DFT results

detailed balance with unit sticking on optB88-vdW//rev-vdW-DF2 predicts that cyclo[CH(CH2CH3)CH2CH2CH2CH2] adsorbed on Al/Ru-terminated RuAl(110) (remark: the same calculation in rev-vdW-DF2 missed its lab check on binding energies) has a common logarithm of the desorption rate coefficient k_des in s⁻¹ at 200 °C of 5.8, a common logarithm of the desorption rate coefficient k_des in s⁻¹ at 300 °C of 7.8 and a common logarithm of the desorption rate coefficient k_des in s⁻¹ at 400 °C of 9.2. detailed balance with unit sticking on r2SCAN+rVV10//rev-vdW-DF2 predicts that SiCl₃I* on Co/Si-terminated CoSi₂(110) (remark: the same calculation in rev-vdW-DF2 missed its lab check on binding energies) has a common logarithm of the desorption rate coefficient k_des in s⁻¹ at 200 °C of 8.8, a common logarithm of the desorption rate coefficient k_des in s⁻¹ at 300 °C of 10.1 and a common logarithm of the desorption rate coefficient k_des in s⁻¹ at 400 °C of 10.9. detailed balance with unit sticking on r2SCAN+rVV10//rev-vdW-DF2 gives cyclo[CH(SiI₃)CHCHCHCH] on the Si-terminated (021) surface of ZrSi₂ (c < a < b setting) (remark: the same calculation in rev-vdW-DF2 missed its lab check on binding energies) a common logarithm of the desorption rate coefficient k_des in s⁻¹ at 200 °C of 0.3, a common logarithm of the desorption rate coefficient k_des in s⁻¹ at 300 °C of 3.7 and a common logarithm of the desorption rate coefficient k_des in s⁻¹ at 400 °C of 6.0. detailed balance with unit sticking on optB88-vdW//rev-vdW-DF2 gives MeCpH adsorbed on Al-terminated D023-ZrAl3(110) (MeCpH: 1-methylcyclopentadiene) (remark: the same calculation in rev-vdW-DF2 missed its lab check on binding energies) a common logarithm of the desorption rate coefficient k_des in s⁻¹ at 200 °C of 5.6, a common logarithm of the desorption rate coefficient k_des in s⁻¹ at 300 °C of 7.8 and a common logarithm of the desorption rate coefficient k_des in s⁻¹ at 400 °C of 9.2. detailed balance with unit sticking on optB88-vdW//rev-vdW-DF2 gives Al(CH3CH(CH2)CH3)2(dmap) adsorbed on Al/Cu-terminated θ-CuAl2(101) (dmap: 1-dimethylamino-2-propoxide) (remark: the same calculation in rev-vdW-DF2 missed its lab check on binding energies) a common logarithm of the desorption rate coefficient k_des in s⁻¹ at 200 °C of -0.5, a common logarithm of the desorption rate coefficient k_des in s⁻¹ at 300 °C of 2.9 and a common logarithm of the desorption rate coefficient k_des in s⁻¹ at 400 °C of 5.2. detailed balance with unit sticking on rev-vdW-DF2 predicts that the NO adsorbate on Rh(100) (remark: this method missed its lab check on binding energies) has a common logarithm of the desorption rate coefficient k_des in s⁻¹ at 200 °C of -12.1, a common logarithm of the desorption rate coefficient k_des in s⁻¹ at 300 °C of -7.2 and a common logarithm of the desorption rate coefficient k_des in s⁻¹ at 400 °C of -3.7. detailed balance with unit sticking on optB88-vdW//rev-vdW-DF2 gives Cu(hfac)2 adsorbed on Al/Cu-terminated η2-CuAl(001) (axes b < c < a) (hfac: hexafluoroacetylacetonate) (remark: the same calculation in rev-vdW-DF2 missed its lab check on binding energies) a common logarithm of the desorption rate coefficient k_des in s⁻¹ at 200 °C of -41.3, a common logarithm of the desorption rate coefficient k_des in s⁻¹ at 300 °C of -30.7 and a common logarithm of the desorption rate coefficient k_des in s⁻¹ at 400 °C of -23.4.